Calculated properties

## beta-W, (311) surface, t_film = 5.9 Å
CHGNet 0.3.0 (machine-learned potential) results
specific surface energy: 2.69 J/m^2
measured: W (Im-3m): mean surface energy = 2.8 J/m² (solid-vapor surface)

## BiAuSrSe3 (P2_1/m), (110) surface, t_film = 10.8 Å
LDA results
remark: doubtful: it includes the strain energy of another functional's geometry
specific surface energy: 0.81 J/m^2

## InPd2Y2 (P4/mbm), (100) surface, t_film = 11.5 Å
PBEsol results
specific surface energy: 1.46 J/m^2

## W3Si4 (I4/mmm), (100) surface, t_film = 6.3 Å
HSE06 results
remark: doubtful: it includes the strain energy of another functional's geometry
specific surface energy: 3.22 J/m^2

## Zn3YMg3 (P6_3/m), (0001) surface, t_film = 6.8 Å
N12-SX results
remark: doubtful: it includes the strain energy of another functional's geometry
specific surface energy: 1.15 J/m^2

## Nb2MgS4 (Pnnm), (001) surface, t_film = 8.4 Å
r²SCAN+rVV10 results
specific surface energy: 1.80 J/m^2

## NiIrMo2Ge2 (P-4m2), (001) surface, t_film = 6.3 Å
HSEsol results
remark: doubtful: it includes the strain energy of another functional's geometry
specific surface energy: 1.63 J/m^2

## ZnBr2 (I-42d), (110) surface, t_film = 10.2 Å
SOGGA results
remark: doubtful: it includes the strain energy of another functional's geometry
specific surface energy: 0.23 J/m^2

## AlPd3 (I4/mcm), (101) surface, t_film = 4.4 Å
r²SCAN+SOC results
remark: doubtful: it includes the strain energy of another functional's geometry
specific surface energy: 1.55 J/m^2

## Pt6MnTi5 (Immm), (001) surface, t_film = 17.6 Å
r²SCAN+rVV10 results
remark: doubtful: it includes the strain energy of another functional's geometry
specific surface energy: 2.57 J/m^2

## AgTeI (C2/m), (100) surface, t_film = 10.9 Å
PBEsol results
specific surface energy: 0.15 J/m^2

## BiSnCuCo (P3m1), (11-20) surface, t_film = 4.1 Å
LDA results
remark: doubtful: it includes the strain energy of another functional's geometry
specific surface energy: 1.18 J/m^2

## Ga5CuTi4 (P4/m), (110) surface, t_film = 8.8 Å
LDA results
remark: doubtful: it includes the strain energy of another functional's geometry
specific surface energy: 2.23 J/m^2

## In5NiY3 (P-62m), (10-10) surface, t_film = 19.1 Å
HSEsol results
remark: doubtful: it includes the strain energy of another functional's geometry
specific surface energy: 1.15 J/m^2

## Hg2Cd2MgS5 (I-4m2), (100) surface, t_film = 8.3 Å
PBEsol results
specific surface energy: 0.38 J/m^2

## Au3PdHf2 (P4mm), (110) surface, t_film = 7.4 Å
r2SCAN results
specific surface energy: 1.48 J/m^2

## Pd8Si2S (C2/m), (110) surface, 11.5 Å film
TM results
remark: doubtful: it includes the strain energy of another functional's geometry
specific surface energy: 1.82 J/m^2

## AlRuTi4N2 (P-6m2), (11-20) surface, t_film = 7.3 Å
HSE06 results
remark: doubtful: it includes the strain energy of another functional's geometry
specific surface energy: 2.45 J/m^2

## La2Pd6Al (R-3m), (0001) surface, 5.8 Å film
PET-OMat-S (machine-learned potential) results
specific surface energy: 0.81 J/m^2

## CoMnNbHf (F-43m), (110) surface, t_film = 8.7 Å
r²SCAN+rVV10 results
remark: doubtful: it includes the strain energy of another functional's geometry
specific surface energy: 2.48 J/m^2

## In2PdIrMg4 (P-6m2), (11-20) surface, t_film = 4.6 Å
HSE06 results
remark: doubtful: it includes the strain energy of another functional's geometry
specific surface energy: 0.89 J/m^2

## ZrYB4 (P6/mmm), (11-20) surface, t_film = 9.6 Å
r2SCAN results
specific surface energy: 2.86 J/m^2

## β-CdAg2I4 (I-42m), (101) surface, t_film = 11.3 Å
PBEsol results
specific surface energy: 0.11 J/m^2

## Sn2GaLa6 (P-62m), (10-10) surface, t_film = 14.1 Å
r2SCAN results
specific surface energy: 0.88 J/m^2